Calculated properties

InAlP₂ (indium aluminum phosphide) (space group Pna2₁), Sn substituting for Al by the study of a defect in HSE06 (with r2SCAN+rVV10's lattice and size correction) => tin donor binding energy below the conduction band edge with the HSE06 hybrid functional 0.32 eV, defect acceptor ionization energy E_A − E_V calculated with HSE06 2.45 eV, ionisation energy of the defect's deepest level with respect to the nearer band edge (HSE06) 0.32 eV